BaO6SbTa in No. 149 by PBEsol → compression modulus 92 GPa
O5RhW in No. 51 by MACE-MPA-0 (machine-learned potential) → compression modulus 234 GPa
Ti6InGaSe in F-43m by PBEsol → compression modulus 111 GPa
Al3Ge2La3Rh in No. 189 by PET-OMat-S (machine-learned potential) → compression modulus 73 GPa
ordered Al2Se2.5S0.5 in No. 8 by r2SCAN+D3(BJ) → compression modulus 39 GPa
CoFe4Mn in No. 156 by SevenNet-0 (machine-learned potential) → compression modulus 168 GPa
Ta2PtGe2 in C2/m by r2SCAN → compression modulus 186 GPa
AgSr8 in No. 139 by PBEsol → compression modulus 13 GPa
barium sulphide in No. 216 by PBEsol → compression modulus 30 GPa [experimental value: BaS (Fm-3m): bulk modulus 55.1 GPa (powder, isothermal, pressure derivative assumed 5.5, static compression)]
AgBiPd6 in No. 123 by r2SCAN → compression modulus 151 GPa
InMg2Pt2Zn in No. 115 by r2SCAN → compression modulus 92 GPa
As2CdLi2Mg in No. 115 by PBEsol → compression modulus 51 GPa